Al on Si's site next to interstitial F in α-quartz SiO2 (space group P3221) (net spin 1 μB at charge +1 and 0 μB at charge 0) was studied in HISS (remark: the same atoms are lower as another defect; from an extrapolated curve; such barriers missed their lab check, and real ones can be far lower), where its classical capture barrier from the configuration-coordinate curves (hole capture at charge 0) equals 0.12 eV and its Marcus capture barrier (hole capture at charge 0) equals 0.13 eV.
The Al-Li pair (Al<sub>Ga</sub>–Li<sub>Ga</sub>) in beta-Ga<sub>2</sub>O<sub>3</sub> (space group C2/m, no. 12) (charge -1, spin 1/2, on the Ga site with 4 O at a mean 1.84 Å and the Ga site with 6 O at a mean 2.00 Å, about C1 symmetry, nucleus: Li with 4 O at 1.83 to 2.05 Å, part of the defect, 2.05 Å from the atom with the most spin) was studied in PBEsol on HSE06 geometries, where its isotropic ⁷Li hyperfine coupling a equals -2.87 MHz, its axial ⁷Li hyperfine coupling b (A∥ = a + 2b) equals 1.65 MHz, its quadrupole coupling eQVzz/h of ⁷Li equals -0.11 MHz and its net spin on the atom (in its Voronoi cell) equals -0.003 electrons.
the reaction Co(acac)3* → Co(CH3C(O)CHC(CH2)O)(acac)2* + H* on Si-terminated CoSi2(111) precovered with 4.0 CH3 per nm² (1.49 nm² cell, acac: acetylacetonate) was studied in RPBE//rev-vdW-DF2 (remark: the reactant is unbound in this method, so this means little), where its activation barrier from the adsorbed reactant equals 2.13 eV.
Within PBEsol + Kubo-Greenwood, molybdenum atoms randomly occupying copper lattice sites in Cu (space group Fm-3m, no. 225) (2.9 per 100 host sites, ferromagnetic initial configuration, static lattice, directionally averaged) (remark: over 15% unsure, as the sampled cells differ; relaxed without spin) is found to have a residual resistivity of one spin channel alone (spin parallel to the starting moments) of 82 μΩ cm and a residual resistivity of one spin channel alone (spin antiparallel to the starting moments) of 82 μΩ cm.
The Li-Be pair (Li<sub>Ga</sub>–Be<sub>i</sub>) in α-GaN (charge +1, spin 1/2, about Cs symmetry, nucleus: N with 4 Ga at 1.94 to 1.95 Å, 2.97 Å from the atom with the most spin, mean of 2 alike) was studied in hybrid DFT (HSE06), where its principal ¹⁴N hyperfine value (smallest in size) equals 0.60 MHz, its principal ¹⁴N hyperfine value (middle in size) equals 0.61 MHz, its principal ¹⁴N hyperfine value (largest in size) equals 8.93 MHz and its core-polarization part of the isotropic ¹⁴N hyperfine coupling equals -2.70 MHz.
Within harmonic transition-state theory on rev-vdW-DF2, the reaction HI* → H* + I* on Rh(111) precovered with 1.9 (MeCp) per nm² (1.57 nm² cell) (remark: this method missed its lab check on clean surfaces' barriers; any barrier to entering the layer is left out; the saddle is mainly another motion than the bond's breaking) is found to have a log10 of the reaction probability per collision from the gas (300 °C, if the layer doesn't block it) of 0.0.
the gas-phase oxidative addition Cu(acac) + N2H4 → Cu(acac)(NH2)2 (acac: acetylacetonate) was studied in ωB97M-V//ωB97X-D3(BJ) (remark: this method missed its lab check on transition metals' reaction enthalpies), where its reaction enthalpy at 298 K equals -23.6 kJ/mol, its Gibbs energy of reaction at 100 °C and 1 bar equals 40.1 kJ/mol, its Gibbs energy of reaction at 200 °C and 1 bar equals 57.0 kJ/mol, its Gibbs energy of reaction at 300 °C and 1 bar equals 73.6 kJ/mol and its Gibbs energy of reaction at 400 °C and 1 bar equals 89.9 kJ/mol.
Within harmonic transition-state theory on rev-vdW-DF2, SiH<sub>2</sub>Br* dissociation into SiHBr* + H* on ScSi(010) (Sc/Si termination, c < a < b setting) (remark: this method missed its lab check on barriers; the saddle has no imaginary mode on a rigid slab; a lower minimum than the products' lies just after the saddle) is found to have a log10 of the backward rate constant in s⁻¹ (300 °C, per site at unit coverages) of 13.1.